- tetragonal germania, Ge vacancy (V<sub>Ge</sub>), charge -1, spin 1/2, about Cs symmetry, nucleus: Ge with 6 O at 1.73 to 2.03 Å, 2.86 Å from the atom with the most spin: HSE06 (remark: the state is in doubt) ⁷³Ge quadrupolar coupling constant 49.8 MHz, EFG asymmetry (V<sub>xx</sub> − V<sub>yy</sub>)/V<sub>zz</sub> 0.17, N↑ − N↓ in the atom's Voronoi cell -0.002 electrons, integrated s spin density inside the atomic PAW sphere -0.001 electrons, p-orbital spin population in the atom's PAW sphere -0.002 electrons